Simulation summary

DFT-PBE gives NaCuAlS3 [Imm2] a calculated bandgap energy of 0.0 eV.